Q: What does PET-OMat-S (machine-learned potential) give for MgMn3Se2Te2 [P3m1]?
A: The stiffness matrix element C44 is 11.04 GPa, the Poisson's ratio (Voigt–Reuss–Hill average) is 0.366, the polycrystalline longitudinal sound velocity is 3.723 km/s, the aggregate shear-wave velocity VS is 1.712 km/s and the Debye temperature from elastic wave velocities is 185.7 K.

Q: What does r2SCAN give for cubic AlNiMnNb [F-43m]?
A: The stiffness matrix element C44 is 117.2 GPa, the Poisson's ratio (Voigt–Reuss–Hill average) is 0.325, the polycrystalline longitudinal sound velocity is 6.493 km/s, the aggregate shear-wave velocity VS is 3.308 km/s and the Debye temperature from elastic wave velocities is 467.3 K.

Q: What does PET-OMat-S (machine-learned potential) give for Ba5Ga6 [P-6m2] (on the lattice of Ba5Al6)?
A: The stiffness matrix element C44 is 10.18 GPa, the Poisson's ratio (Voigt–Reuss–Hill average) is 0.261, the polycrystalline longitudinal sound velocity is 2.641 km/s, the aggregate shear-wave velocity VS is 1.502 km/s and the Debye temperature from elastic wave velocities is 155.4 K.

Task: estimate the MACE-MPA-0 (machine-learned potential) result for rhombohedral FeY8Sb3Te4 [R-3m].
Answer: stiffness matrix element C44 38.80 GPa, Poisson's ratio (Voigt–Reuss–Hill average) 0.262, polycrystalline longitudinal sound velocity 4.079 km/s, aggregate shear-wave velocity VS 2.316 km/s and Debye temperature from elastic wave velocities 248.2 K

Q: What does PET-MAD-S 1.6 (machine-learned potential) give for tetragonal Ag3Ti [P4/nmm]?
A: The stiffness matrix element C44 is 56.58 GPa, the Poisson's ratio (Voigt–Reuss–Hill average) is 0.323, the polycrystalline longitudinal sound velocity is 4.112 km/s, the aggregate shear-wave velocity VS is 2.105 km/s and the Debye temperature from elastic wave velocities is 271.6 K.

Task: estimate the PET-OMat-S (machine-learned potential) result for ZnB2GeN4 [I-42m].
Answer: stiffness matrix element C44 188.6 GPa, Poisson's ratio (Voigt–Reuss–Hill average) 0.232, polycrystalline longitudinal sound velocity 9.320 km/s, aggregate shear-wave velocity VS 5.505 km/s and Debye temperature from elastic wave velocities 889.8 K

Task: estimate the SevenNet-l3i5+D3(BJ) (machine-learned potential) result for LaNbO4 [I41/amd].
Answer: stiffness matrix element C44 27.81 GPa, Poisson's ratio (Voigt–Reuss–Hill average) 0.367, polycrystalline longitudinal sound velocity 5.600 km/s, aggregate shear-wave velocity VS 2.564 km/s and Debye temperature from elastic wave velocities 337.4 K

Q: What does MACE-MPA-0 (machine-learned potential) give for rhombohedral Bi4In4HgTe [R3m]?
A: The stiffness matrix element C44 is 10.78 GPa, the Poisson's ratio (Voigt–Reuss–Hill average) is 0.338, the polycrystalline longitudinal sound velocity is 2.732 km/s, the aggregate shear-wave velocity VS is 1.353 km/s and the Debye temperature from elastic wave velocities is 133.4 K.

Task: estimate the PET-OMAD-S (machine-learned potential) result for tetragonal Mo4W5Ta [P4/mmm].
Answer: stiffness matrix element C44 96.58 GPa, Poisson's ratio (Voigt–Reuss–Hill average) 0.330, polycrystalline longitudinal sound velocity 5.095 km/s, aggregate shear-wave velocity VS 2.565 km/s and Debye temperature from elastic wave velocities 341.9 K

Q: What does SevenNet-0 (machine-learned potential) give for MnPt6In [P4/mmm]?
A: The stiffness matrix element C44 is 52.73 GPa, the Poisson's ratio (Voigt–Reuss–Hill average) is 0.400, the polycrystalline longitudinal sound velocity is 3.854 km/s, the aggregate shear-wave velocity VS is 1.572 km/s and the Debye temperature from elastic wave velocities is 210.4 K.

Q: What does MACE-MPA-0 (machine-learned potential) give for Ti2ScN [P63/mmc]?
A: The stiffness matrix element C44 is 27.61 GPa, the Poisson's ratio (Voigt–Reuss–Hill average) is 0.305, the polycrystalline longitudinal sound velocity is 6.826 km/s, the aggregate shear-wave velocity VS is 3.612 km/s and the Debye temperature from elastic wave velocities is 487.7 K.

Q: What does PET-MAD-S 1.6 (machine-learned potential) give for tetragonal W5TaTi2 [P4_2/mmc]?
A: The stiffness matrix element C44 is 74.03 GPa, the Poisson's ratio (Voigt–Reuss–Hill average) is 0.354, the polycrystalline longitudinal sound velocity is 4.372 km/s, the aggregate shear-wave velocity VS is 2.076 km/s and the Debye temperature from elastic wave velocities is 274.6 K.